DFT results

rhombohedral In2CoNiBi2 (No. 160), +1.5% uniaxial strain along [0001]; PET-OMat-S (machine-learned potential); average volume per atom 22.2 Å3/atom